Computed values

Compound	Space group	System	Method	Result
LiBSe2	I-42d	-	MACE-MPA-0 (machine-learned potential)	cell volume per atom 18.1 Å^3/atom
ScSbSe3	-	sheet, +0.8% biaxial strain in its plane	LAK	directionally averaged hole effective mass (harmonic mean) 0.456 mₑ; energy difference ΔE with respect to the unstrained lattice 1.026 meV atom⁻¹; mean in-plane 2D stress (positive = tensile) 0.830 N/m
CuFe7	Fm-3m	-	r²SCAN	ΔH_f 0.11 eV atom⁻¹
CuSrSeF	P4/nmm	+1.5% biaxial strain in (001), no Poisson relaxation	LDA	directionally averaged hole effective mass (harmonic mean) 0.569 mₑ